Simulation summary

Task: estimate the LDA on r2SCAN+rVV10 geometries result for a free-standing (010) slab of monoclinic (P21/c) Hf0.5Zr0.5O2 with 6 cation layers (Hf and Zr in alternate planes, with 1 × (O replaced by 2 Cl) on each face per 27 Å² cell) (remark: not checked against measurements).
Answer: surface energy (mean of both faces, relative to the crystal and free HCl and H2O at 0 K) 1.08 J/m², energy relative to the bulk monoclinic (P21/c) phase and free HCl and H2O at 0 K 298.8 meV per cation, energy change from the bare film (per O replaced by 2 Cl, taking up HCl and giving off H2O, negative if favorable) -0.938 eV and magnitude of the difference between its faces' vacuum levels 0.35 eV

Task: estimate the PBEsol on HSE06 geometries result for the vacancy–La complex (V_O–La_Hf) in monoclinic HfO2 (space group P21/c) (charge 0, spin 1/2, on the O site with 3 Hf at a mean 2.08 Å, about C1 symmetry, nucleus: Hf with 6 O at 2.01 to 2.24 Å, 3.57 Å from the atom with the most spin).
Answer: net spin on the atom (in its Voronoi cell) 0.224 electrons

Q: What does r2SCAN-D4//ωB97X-D3(BJ) give for the gas-phase dissociative ionization e⁻ + AsCl2(NHMe) → AsCl(NHMe) + Cl⁺ + 2 e⁻ (remark: not checked against measurements)?
A: The thermochemical threshold energy at 0 K is 16.36 eV.

Q: What does PBEsol ΔSCF on r2SCAN+rVV10 geometries give for a C atom (in C4CrO4; bonded to O and Cr, and to Ir of the surface) of reacted Cr(CO)6 (split into C4CrO4 (on Ir) and 2 × CO (on Ir)) on bare Ir(111) surface (coverage 0.98 per nm²) (remark: not checked against measurements; other products may be lower)?
A: The core-level C 1s binding-energy shift (relative to C bonded to O and Cr in gaseous Cr(CO)6, after adding the adsorbate-free surface's work function) is -2.50 eV.

Q: What does r2SCAN + Boltzmann transport give for InIrLi2 (space group F-43m) (remark: this method missed its lab check)?
A: The electron mean free path at 295 K, as ρλ over the phonon-limited resistivity is 15.2 nm and the current-weighted electron mean free path at 295 K is 16.3 nm.

Q: What does ωB97M-V/SMD//B3LYP-D4 with no outer waters give for the neutral complex [VO(C2H3O2)(OH)2(H2O)] in water (distorted octahedral, singlet, ligand bound by 2 carboxyl O; ligand, in any protonation state: acetate)?
A: The Wiberg bond order from V to the ligand's carboxyl O is 0.34, the Wiberg bond order from V to oxo is 2.13, the Wiberg bond order from V to hydroxide is 0.94 and the Wiberg bond order from V to water is 0.13.

Q: What does DFT (PBEsol) give for polar orthorhombic (Pca21) ZrO2 with Sc on 3.12% of the cation sites and Nb on 3.12% of the cation sites (stress-free, one quasi-random Zr30ScNbO64 cell) (remark: not checked against measurements)?
A: The Hill bulk modulus is 205 GPa and the Hill shear modulus is 103 GPa.

Task: estimate the r2SCAN+rVV10//rev-vdW-DF2 result for the elementary step C2H2* + * → CHC* + H* on Ru(10-11) (remark: not checked against measurements).
Answer: reaction energy (each species adsorbed separately) -0.35 eV

Q: What does transition-state theory on r2SCAN+rVV10 give for the reaction O-H* + MoO2Cl2 → O-MoO2Cl* + HCl at a full inhibitor layer of pyrrole (bound by pyrrole + OH* → C4H4N* + H2O; 2.7 per nm²), less one molecule per cell, on amorphous Al2O3 with 7.2 OH/nm² (1.11 nm² cell, gas at 10 Pa) (remark: not checked against measurements; one patch of a glass that a learned potential made; the slab has a lower form; with estimated vibrations)?
A: The Arrhenius activation energy of desorption of the gaseous product (400 °C) is 0.42 eV, the log10 of the prefactor of desorption of the gaseous product in s⁻¹ (400 °C) is 15.1 and the log10 of the rate constant of desorption of the gaseous product in s⁻¹ (400 °C) is 11.9.

Task: estimate the HSE06 hybrid DFT result for B at the Si position (B_Si) in α-quartz O2Si (space group P3221) (charge 0, spin 1/2, about C1 symmetry, nucleus: Si with 4 O at 1.60 to 1.66 Å, 1.66 Å from the atom with the most spin) (remark: the isotropic part lacks core polarization).
Answer: isotropic ²⁹Si hyperfine coupling a 39.6 MHz and axial ²⁹Si hyperfine coupling b (A∥ = a + 2b) -0.91 MHz

Task: estimate the transition-state theory on optB88-vdW//r2SCAN+rVV10 result for bis(ethylcyclopentadienyl)ruthenium adsorbed on a full inhibitor layer of trimethoxy(propyl)silane (bound by Si(nPr)(OMe)3 + H* → SiC5H13O2* + CH4O; 2.0 per nm²) on amorphous WO3 surface bearing 4.1 OH groups per square nanometer, a model of the native oxide on W metal (1.46 nm² cell, gas at 10 Pa) (remark: not checked against measurements; one patch of a glass that a learned potential made; with estimated vibrations).
Answer: log10 of the equilibrium fractional coverage by the intact molecule, ignoring reactions (250 °C) -4.7

Task: estimate the ωB97M-V/SMD//B3LYP-D4 with 12 explicit outer waters result for Ge(C6H4O2)(OH)4²⁻ (aq) (octahedral, singlet, ligand bound by 2 phenolic O; ligand, in any protonation state: catecholate).
Answer: total intrinsic atomic orbital charge on the outer waters -0.61 e

Task: estimate the vdW-DF2 result for clean RuAl(110) with adsorbed HCOOH (coverage 1.00 per nm², intact) (remark: the same calculation in r2SCAN+rVV10 missed its lab check; at best metastable, as a reacted form is lower in r2SCAN+rVV10).
Answer: adsorption energy (negative if bound) -0.32 eV

Task: estimate the transition-state theory on optB88-vdW//r2SCAN+rVV10 result for the reaction [C4H10O3P]* + MoO2Cl2 → Cl* + [C4H10O3P]MoO2Cl* at a full inhibitor layer of butylphosphonic acid (bound by BuPO3H2 → PC4H10O3* + ½ H2; 5.4 per nm²) on pristine Cu(111) (1.48 nm² cell, gas at 10 Pa) (remark: not checked against measurements; a higher saddle may lie on the way; from a constrained structure, not a true saddle; the top may be a constrained point on the way into the layer; with estimated vibrations).
Answer: Arrhenius activation energy of the reaction from the adsorbed state (400 °C) 1.66 eV, log10 of the rate constant of the reaction from the adsorbed state in s⁻¹ (400 °C) 0.5 and log10 of the forward rate per site in s⁻¹, ignoring the reverse reaction (400 °C) -9.7

Task: estimate the r2SCAN+rVV10 result for wurtzite AlN with 12.5% Sr and 12.5% Sn on the cation sublattice (stress-free, one quasi-random Al36Sr6Sn6N48 cell, single domain) (remark: this method missed its lab check).
Answer: piezoelectric constant d33 5.6 pm/V, piezoelectric constant d31 -2.6 pm/V, piezoelectric constant d15 -4.5 pm/V and piezoelectric constant d33,f of a clamped film (along c) 3.83 pm/V

Task: estimate the r2SCAN+rVV10 result for P21/c ZrO2 co-doped with 6.25% Al and 6.25% Gd on the cation sublattice, charge-compensated by vacancies on 3.12% of O sites (stress-free, one quasi-random Zr28Al2Gd2O62 cell).
Answer: effective coordination number of O 3.3 and mean bond length of O 2.121 Å

Task: estimate the DFT (PBEsol) result for bcc K (r2SCAN structure).
Answer: ballistic conductance per area (across the (001) plane) 0.328 ×10¹⁵ S/m², ballistic conductance per area (across the (110) plane) 0.327 ×10¹⁵ S/m² and ballistic conductance per area (across the (111) plane) 0.328 ×10¹⁵ S/m²

Q: What does PBE0-D3(BJ) give for the gas-phase reaction GaH2(nPr) → GaH2 + nPr (remark: not checked against measurements)?
A: The bond dissociation enthalpy at 298 K is 288.2 kJ/mol and the reaction entropy at 298 K and 1 bar is 167 J/(mol K).

Task: estimate the DFT (PBEsol) result for a vacancy on the Ni sublattice at the Ni/Si-terminated (110) facet of L1_2-type Ni3Si (ideal cut, lowest-energy termination) (remark: not checked against measurements).
Answer: effective formation energy (against the bulk, stoichiometric crystal at 300 °C) 0.50 eV

Task: estimate the r2SCAN meta-GGA result for H interstitial in low-density amorphous InGaZnO4 (5.53 g/cm³) (Fermi level at the conduction band minimum, against ½H2) (remark: a learned potential made the glass; not checked against measurements).
Answer: standard deviation over samples of the formation energy at the most stable site (charge +1) 0.12 eV and standard deviation over samples of the formation energy at the most stable site (charge -1, counting only the hydride at -1) 0.23 eV

Task: estimate the transition-state theory on ωB97M-V//r2SCAN+rVV10 result for the reaction O-H* + HfCl4 → O-HfCl3* + HCl on hydroxyl-covered hexagonal La2O3(0001) (OH coverage 10.0 nm⁻²) (1.20 nm² cell, gas at 10 Pa) (remark: r2SCAN+rVV10 missed its lab check on sticking probabilities; a higher saddle may lie on the way; includes a rearrangement of the surface; other bonds change too; the saddle may be that of another motion; the slab has a lower form; the surface has many forms, and lower ones may exist; with estimated vibrations).
Answer: Arrhenius activation energy of the reaction from the adsorbed state (250 °C) 1.31 eV and log10 of the rate constant of the reaction from the adsorbed state in s⁻¹ (250 °C) 0.2

Q: What does RPBE give for isolated Al_ad on θ-TaN(0001) (clean, Ta termination) (unreacted with the surface) (remark: the same calculation in r2SCAN+rVV10 missed its lab check)?
A: The binding energy against the free atom (positive if bound) is 3.45 eV.

Task: estimate the LDA on r2SCAN+rVV10 geometries result for a free-standing (001) film of 3 cation layers cut from rutile (P42/mnm) GeO2 (bare, held to its symmetry) (remark: not checked against measurements; keeps its phase only while its symmetry is held).
Answer: surface energy (mean of both faces) 2.71 J/m², energy relative to the bulk rutile (P42/mnm) phase 2185.3 meV per cation and magnitude of the difference between its faces' vacuum levels 0.00 eV

Q: What does transition-state theory on rev-vdW-DF2//r2SCAN+rVV10 give for the reaction [C4H10O3P]* + Ru(chd)(CO)3 → [C4H10O3P]Ru(chd)(CO)2* + CO (Ru(chd)(CO)3 = tricarbonyl(1,3-cyclohexadiene)ruthenium) at a full inhibitor layer of butylphosphonic acid (bound by BuPO3H2 → PC4H10O3* + ½ H2; 5.6 per nm²) on clean TiN(100) (1.78 nm² cell, gas at 10 Pa) (remark: not checked against measurements; from a constrained structure, not a true saddle; with estimated vibrations)?
A: The log10 of the reaction probability per collision (250 °C) is -85.0.

Task: estimate the HSE06 (partly with r2SCAN force constants) + T-matrix and Boltzmann transport result for Fe at the Ga position (Fe_Ga) in monoclinic Ga2O3 (octahedral Ga site, charge +2, 3 unpaired electrons, no free-carrier scattering, 1e20 defects/cm³) (remark: the same calculation in r2SCAN missed its lab check on dopants that give free carriers; leaves out scattering by the defect's spin or reorientation; the change in the bonds probably reaches beyond the atoms calculated).
Answer: mean phonon-defect scattering rate from the mass change alone (1.5 THz) 0.016 ns⁻¹, mean phonon-defect scattering rate from the mass change alone (2 THz) 0.062 ns⁻¹, mean phonon-defect scattering rate from the mass change alone (3 THz) 0.32 ns⁻¹, mean phonon-defect scattering rate from the mass change alone (4 THz) 2.8 ns⁻¹ and mean phonon-defect scattering rate from the mass change alone (6 THz) 5.0 ns⁻¹

Task: estimate the transition-state theory on r2SCAN+rVV10 result for the reaction [C4H10N]* + MoO2Cl2 → Cl* + [C4H10N]MoO2Cl* at a full inhibitor layer of butylamine (bound by BuNH2 → C4H10N* + ½ H2; 5.9 per nm²), less one molecule per cell, on pristine Mo(110) (1.54 nm² cell, gas at 10 Pa) (remark: not checked against measurements; from a constrained structure, not a true saddle; the adsorbed precursor is ionized, so this holds only at about one per cell; the top may be a constrained point on the way into the layer; with estimated vibrations).
Answer: log10 of the prefactor of the reaction from the adsorbed state in s⁻¹ (400 °C) 12.2 and log10 of the rate constant of the reaction from the adsorbed state in s⁻¹ (400 °C) 7.6

Q: What does ωB97M-V//ωB97X-D3(BJ) give for the gas-phase ion-pair formation e⁻ + GeMe2F → GeMeF⁺ + CH3⁻ + e⁻ (remark: not checked against measurements)?
A: The thermochemical threshold energy at 0 K is 10.55 eV.

Q: What does scalar-relativistic r2SCAN give for an isolated neutral Sr–Cs atom pair (lowest electronic state found, the interaction energy over the bare nuclei's repulsion) (remark: not checked against measurements)?
A: The screening function (0.8 Å apart) is 0.0166, the screening function (0.9 Å apart) is 0.0121, the screening function (1 Å apart) is 0.00914, the screening function (1.1 Å apart) is 0.00704, the screening function (1.2 Å apart) is 0.00546 and the screening function (1.3 Å apart) is 0.00424.

Q: What does RPBE give for Rh5Y (space group P6/mmm) (remark: not checked against measurements; the phonons aren't converged; the lattice has imaginary phonons at 295 K in one or more functionals)?
A: The product ρλ of resistivity and mean free path (constant mean free path, along a) is 8.75 ×10⁻¹⁶ Ω m², the product ρλ of resistivity and mean free path (constant mean free path, along c) is 5.69 ×10⁻¹⁶ Ω m² and the product ρλ of resistivity and mean free path (constant mean free path, averaged over directions) is 7.42 ×10⁻¹⁶ Ω m².

Task: estimate the LAK on r2SCAN geometries result for an O atom (bonded to 3 In and 1 Zn at 1.96 to 2.24 Å) in amorphous In-Ga-Zn oxide (In:Ga:Zn = 10:1:1) (defect-free, quenched sample 1) (remark: such values missed their lab check; a learned potential made the glass).
Answer: quadrupole coupling C_Q of ¹⁷O -1.54 MHz

Task: estimate the harmonic transition-state theory on optB88-vdW//rev-vdW-DF2 result for the step in which adsorbed ScCl3 and adsorbed H react to give adsorbed ScCl2 and adsorbed HCl on Al/Sc-terminated Al3Sc(111) (remark: the same calculation in rev-vdW-DF2 missed its lab check on barriers; no saddle, and the path may rise further).
Answer: log10 of the forward rate constant in s⁻¹ (200 °C, per site at unit coverages) -12.6, log10 of the forward rate constant in s⁻¹ (300 °C, per site at unit coverages) -7.8, log10 of the forward rate constant in s⁻¹ (400 °C, per site at unit coverages) -4.4 and log10 of the backward rate constant in s⁻¹ (300 °C, per site at unit coverages) 12.8

Task: estimate the B2GP-PLYP-D3(BJ)//ωB97X-D3(BJ) result for the V⁻ + OH channel in DEA to V(OH) in the gas phase (remark: not checked against measurements).
Answer: thermochemical threshold energy at 0 K 3.92 eV